{"compound": "a free-standing (111) film of 5 cation layers cut from polar orthorhombic (Pca21) Hf0.5Zr0.5O2", "system": "polar axis c, Hf and Zr in alternate planes, with 1 × (OH⁻ added on the positive face and H⁺ added on the negative face) per 45 Å² cell", "method": "r2SCAN+rVV10", "remark": "not checked against measurements", "spacing between cation layers 1 and 2 (counted from the polarization's positive face) [Å]": 2.960, "spacing between cation layers 2 and 3 (counted from the polarization's positive face) [Å]": 2.940, "spacing between cation layers 3 and 4 (counted from the polarization's positive face) [Å]": 2.949, "spacing between cation layers 4 and 5 (counted from the polarization's positive face) [Å]": 2.936}
{"compound": "F⁻-induced Si–N bond scission in Si(NHSiH3)2F-NHSiH3 (a cluster representing silicon nitride) in water", "system": "associative pathway, 3 additional explicit waters, etchant concentration 1 mol/L", "method": "DLPNO-CCSD(T)/CBS//B3LYP-D4 plus ωB97M-V/SMD solvation", "remark": "this method missed its lab check; the change with temperature is unreliable; ωB97M-V's Si-N barriers are far below those from measured etch rates", "log10 of the Eyring rate per bond in s⁻¹ (80 °C, 1 mol/L of etchant)": -2.1}
{"compound": "NO-covered Al-terminated Al3Ta(110)", "system": "cell cross-section 1.4 nm^2", "method": "optB88-vdW//rev-vdW-DF2", "remark": "not checked against measurements", "mean adsorption energy per adsorbate (negative if bound) (0.7 per nm²) [eV]": -2.66}
{"compound": "amorphous InGaZnO_x (In/Ga/Zn molar ratio 2/2/1)", "system": "Ga atom (bonded to 6 O; 3.16 Å from the defect) at interstitial H (charge +1; as a hydroxyl; nearest metals Ga at 2.4 Å, Zn at 2.6 Å, In at 2.7 Å, Ga at 2.8 Å and In at 2.9 Å)", "method": "r2SCAN", "remark": "such values missed their lab check; a learned potential made the glass", "quadrupole coupling C_Q of ⁷¹Ga [MHz]": -3.1, "field-gradient asymmetry η": 0.47}
{"compound": "SiI3CH3 adsorbed on Si-terminated ZrSi2(021) (axes c < a < b)", "method": "r2SCAN+rVV10//rev-vdW-DF2", "remark": "the same calculation in rev-vdW-DF2 missed its lab check", "adsorption energy (negative if bound) [eV]": -0.74, "formation energy (against CH4(g), SiH4(g), HI(g) and H2(g)) [eV]": -2.78}
{"compound": "junction of (111)-oriented fcc iridium with (0001)-oriented C40-phase NbSi2", "system": "ordered bottom → top, 3:1 lateral supercell, strained ≤0.9%, close-packed directions in parallel", "method": "r2SCAN + Landauer transport", "remark": "this method missed its lab check on sharp joins of pure metals; an idealized interface", "specific resistance [fΩ m²]": 2.31, "mean electron reflection probability (incident from the lower Ir) [%]": 86.8, "mean electron reflection probability (incident from the upper NbSi2) [%]": 28.3, "Landauer conductance per area [×10¹⁵ S/m²]": 0.2490}
{"compound": "α-cristobalite SiO2(101) with single silanols (one OH per surface Si) at 4.9 per nm²", "system": "reaction O-SiH3* + H2O2 → O-SiH2(OH)* + H2O (oxidant's insertion; following O-H* + SiH3(NiPr2) → O-SiH3* + HNiPr2; the grafted Si is bonded to one O of the surface), periodic surface cell, 1.63 nm²", "method": "transition-state theory on r2SCAN+rVV10", "remark": "not checked against measurements", "log10 of the rate constant of crossing the barrier in s⁻¹ (from an intermediate, 300 °C)": -0.8, "log10 of the rate constant of crossing the barrier in s⁻¹ (from an intermediate, 400 °C)": 0.9}
{"compound": "an isolated pair of neutral He and F atoms", "system": "lowest electronic state found, head-on collision, by centre-of-mass energy", "method": "scalar-relativistic r2SCAN", "remark": "not checked against measurements", "distance of closest approach (at 1000 eV) [Å]": 0.1308, "distance of closest approach (at 3000 eV) [Å]": 0.0605}
{"compound": "glassy InGaZnO4", "system": "O atom (bonded to 1 In, 1 Ga and 2 Zn; 3.46 Å from the defect) at interstitial H (charge -1; as H on metal; nearest metals Zn at 1.8 Å, Ga at 1.8 Å, In at 2.1 Å, In at 2.7 Å and Zn at 3.1 Å)", "method": "r2SCAN", "remark": "such values missed their lab check; a learned potential made the glass; usually not the lowest form at this charge", "quadrupole coupling C_Q of ¹⁷O [MHz]": -1.61, "field-gradient asymmetry η": 0.82}
{"compound": "C (carbon)", "space_group": "Fd-3m", "system": "constant hydrostatic P = 8 GPa, tension ∥ [100], other σij relaxed, σ and ε referenced to the state under P alone", "method": "HSE06 on r2SCAN geometries", "remark": "not checked against measurements", "ideal tensile strength (estimated at r2SCAN's peak strain) [GPa]": 244.9}
{"compound": "reaction CCCC* → 2 C2* on Si-terminated MnP-type RhSi(011) (axes b < a < c)", "method": "harmonic transition-state theory on rev-vdW-DF2", "remark": "this method missed its lab check on barriers", "log10 of the forward rate constant in s⁻¹ (200 °C)": -9.4, "log10 of the forward rate constant in s⁻¹ (300 °C)": -5.6, "log10 of the forward rate constant in s⁻¹ (400 °C)": -2.9, "log10 of the backward rate constant in s⁻¹ (300 °C, per site at unit coverages)": 1.7}
{"compound": "antipolar orthorhombic HfO2 (space group Pbca) with substitutional tin at 3.12% of cation sites and charge-uncompensated vacancies at 3.12% of O sites", "system": "fully relaxed Hf31SnO62 supercell, one special quasi-random structure", "method": "r2SCAN+rVV10", "remark": "not checked against measurements", "energy relative to the polar Pca21 phase [meV per formula unit]": -9.4}
{"compound": "the gas-phase dissociation GaF3(thf)⁺ (in loosely held pieces) → GaF3 + THF⁺", "system": "thf: tetrahydrofuran", "method": "ωB97M-V//ωB97X-D3(BJ)", "remark": "not checked against measurements", "dissociation energy at 0 K [eV]": 0.33}
{"compound": "gaseous Cr(OH)2Cl2", "method": "ωB97M-V//ωB97X-D3(BJ)", "ground-state spin multiplicity": 3}
{"compound": "isolated neutral Be–Pb diatomic system", "system": "lowest of the calculated electronic states", "method": "scalar-relativistic r2SCAN", "highest occupied orbital energy (1 Å apart) [eV]": -5.08, "highest occupied orbital energy (1.1 Å apart) [eV]": -5.02, "highest occupied orbital energy (1.2 Å apart) [eV]": -4.92, "highest occupied orbital energy (1.3 Å apart) [eV]": -4.79, "highest occupied orbital energy (1.4 Å apart) [eV]": -5.01, "highest occupied orbital energy (1.5 Å apart) [eV]": -5.08}
{"compound": "Si(100)-(2×1), with one H on each dimer atom", "system": "Si2H6 adsorbed, 1.18 nm² cell, gas at 10 Pa", "method": "transition-state theory on rev-vdW-DF2//r2SCAN+rVV10", "remark": "not checked against measurements", "log10 of the equilibrium fractional coverage by the intact molecule, ignoring reactions (250 °C)": -8.8}
{"compound": "hydrogen-terminated 4H-SiC(0001) surface with one H bonded to each topmost Si", "system": "reaction Si-H* + aniline → Si-NHPh* + H2, in-plane cell area 0.98 nm², pressure of the gas 10 Pa", "method": "transition-state theory on optB88-vdW//r2SCAN+rVV10", "remark": "r2SCAN+rVV10 missed its lab check on sticking probabilities; on the hexagonally stacked one of this polytype's two terraces", "Arrhenius activation energy of the reaction from the adsorbed state (250 °C) [eV]": 2.04, "log10 of the rate constant of the reaction from the adsorbed state in s⁻¹ (250 °C)": -8.4, "log10 of the reverse rate constant in s⁻¹ (250 °C)": -10.7, "log10 of the reaction probability per collision (250 °C)": -20.3}
{"compound": "clean TiN(100) surface", "system": "reaction MoCl5 → MoCl4* + Cl* at a full inhibitor layer of acetylacetone (enol) (bound by Hacac → C5H7O2* + ½ H2; 3.4 per nm²), less one molecule per cell,, simulation cell cross-section 1.78 nm²", "method": "optB88-vdW//r2SCAN+rVV10", "remark": "not checked against measurements; an unconfirmed saddle", "transition-state energy (relative to the separated reactants) [eV]": -2.62, "activation barrier (from the adsorbed state) [eV]": 0.34, "shift of the transition-state energy by the inhibitor (inhibited less uninhibited surface, each at its best site) [eV]": 2.45}
{"compound": "an O vacancy near the interface of Al2O3 on GaN(0001)", "system": "4.7 Å into the amorphous Al2O3 from interface 2, the N face, (000-1), of GaN against Al2O3, total charge +1, reaction: H in the O vacancy → the vacancy + H on a nearby anion", "method": "HSE06", "remark": "one path at one site in one model; not checked against measurements", "forward barrier [eV]": 3.15, "reverse barrier [eV]": 0.32, "reaction energy (final less initial state) [eV]": 2.84}
{"compound": "the gas-phase dissociation PdI2⁺ (rearranged) → PdI⁺ + I", "method": "ωB97M-V//ωB97X-D3(BJ)", "remark": "not checked against measurements; unsure, as CCSD(T) disagrees; includes a large, rough spin-orbit shift; a ground state's spin is unsure", "dissociation energy at 0 K [eV]": 1.54}
{"compound": "orthorhombic antipolar Hf0.5Zr0.5O2 (space group No. 61, Pbca) containing gallium on 6.25% and tantalum on 6.25% of its cation sites", "system": "fully relaxed Hf14Zr14Ga2Ta2O64 supercell, one special quasi-random structure", "method": "r2SCAN+rVV10", "remark": "not checked against measurements", "energy relative to the polar Pca21 phase [meV per formula unit]": -0.7}
{"compound": "β-ZrF4(100)", "system": "reaction Zr* + 4 F* + Sn(acac)2(g) → Zr vacancy + ZrF3(acac)(g) + SnF(acac)(g) at a top Zr atom (originally bonded to 6 F), 1.54 nm² cell", "method": "HSE06-D3(BJ)//r2SCAN+rVV10", "remark": "r2SCAN+rVV10 missed its lab check on which materials etch", "overall reaction energy per atom removed [eV]": 2.64}
{"compound": "gaseous SnCpCl3", "system": "name: trichloro(cyclopentadienyl)tin", "method": "B2GP-PLYP-D3(BJ)//ωB97X-D3(BJ)", "remark": "not checked against measurements", "vertical ionization energy [eV]": 9.02, "adiabatic ionization energy [eV]": 8.56, "vertical electron affinity [eV]": 0.83, "adiabatic electron affinity [eV]": 2.08, "anion vertical detachment energy [eV]": 3.35}
{"compound": "β-gallia", "space_group": "C2/m", "system": "(H_i–Mg_Ga) defect complex, charge +1, spin 1/2, on the Ga site with 6 O at a mean 2.00 Å, about C1 symmetry, nucleus: Ga with 6 O at 1.93 to 2.11 Å, 2.11 Å from the atom with the most spin", "method": "HSE06", "remark": "the isotropic part lacks core polarization", "principal ⁶⁹Ga hyperfine value (smallest in size) [MHz]": -37.6, "principal ⁶⁹Ga hyperfine value (middle in size) [MHz]": -38.3, "principal ⁶⁹Ga hyperfine value (largest in size) [MHz]": -39.0}